According to optB88-vdW, the (001) face of FeNi2 (P2/m, no. 10) (t_film = 6.0 Å) (remark: doubtful: it includes the strain energy of another functional's geometry) has a surface formation energy of 2.59 J/m². According to PET-OMat-S (machine-learned potential), the (100) surface of NiZnGa4 (C2/m) (10.0 Å film) has a surface formation energy of 0.65 J/m².